DFT results

Calculations on the gas-phase reaction Ru(chd)(CO)2 + C6H5OH → RuH(OC6H5)(chd)(CO)2 (second reactant: a molecular model of a phenolic hydroxyl; surface modeled: an oxidised carbon mask, or a resist; chd: 1,3-cyclohexadiene) with ωB97X-D3(BJ) yield an entropy of the singlet transition state relative to the separated reactants at 298 K and 1 bar of -190.3 J/(mol K) and a ΔZPVE from the separated reactants to the singlet TS of -9.3 kJ mol⁻¹.
Calculations on the gas-phase ligand exchange TaCl5 + SiH(CH3)3 → TaHCl4 + SiCl(CH3)3 with ωB97X-D3(BJ) yield an entropy of the singlet transition state relative to the separated reactants at 298 K and 1 bar of -170.5 J/(mol K) and a ΔZPVE from the separated reactants to the singlet TS of 4.0 kJ mol⁻¹.